DFT results

compound  space group  system  method  remark  substitution energy E_sub [eV]
TaWS2Se2  P3m1  Mo substituting for W, 1 in 4  vdW-DF-cx  doubtful: it includes the strain energy of another functional's geometry  -0.38
Hg3Zn2Se5  Cm  Li substituting for Hg (site 2 of 3), 1 in 9  LDA  doubtful: it includes the strain energy of another functional's geometry  -1.19
barium zirconate (BaZrO3)  I4/mcm, #140  Y incorporated on the Ba sublattice, 1 in 8  PBEsol  -  1.27
Al2NP  Pmc21, #26  O incorporated on the N sublattice, 1 in 16  MACE-MPA-0 (machine-learned potential)  -  -1.92
In4GaAlSb6 (indium gallium aluminum antimonide)  C2, #5  Cd incorporated on the In sublattice (site 2 of 4), 1 in 12  PBEsol  -  0.05
titanium disilicide (TiSi2)  P3212, #153  Cd incorporated on the Ti sublattice, 1 in 9  r2SCAN  -  3.81
MoSi5C6  P3m1, #156  Sb incorporated on the Si sublattice (site 4 of 5), 1 in 20  r²SCAN+SOC  -  4.01
InSb  P3m1  Ir substituting for In, 1 in 18  HSE06  doubtful: it includes the strain energy of another functional's geometry  2.09
Y2IrRh  Fm-3m  Ni substituting for Ir, 1 in 8  LDA  doubtful: it includes the strain energy of another functional's geometry  0.98
triclinic copper tungstate  P-1, #2  Y incorporated on the W sublattice, 1 in 4  r2SCAN  not the ground state  1.64
Cd4ZnS4Te  R3m  Cu substituting for Cd (site 4 of 4), 1 in 16  r²SCAN+D4  -  1.38
In7P2As4Sb  Cm, #8  Si incorporated on the In sublattice (site 7 of 7), 1 in 21  r²SCAN+SOC  doubtful: it includes the strain energy of another functional's geometry  1.49
TiCr2  Fd-3m  Ta substituting for Ti, 1 in 8  SevenNet-l3i5 (machine-learned potential)  -  0.15
Ag2ZnGeSe4  I-4  As substituting for Se, 1 in 16  PET-OMat-S (machine-learned potential)  -  1.14
intermetallic Y2Zn4GaAl3  P-4m2, #115  Sn incorporated on the Ga sublattice, 1 in 4  r2SCAN  -  0.53
GaAl5P6 (gallium aluminum phosphide)  P31m, #157  O incorporated on the P sublattice (site 2 of 3), 1 in 18  MACE-MPA-0 (machine-learned potential)  -  -1.72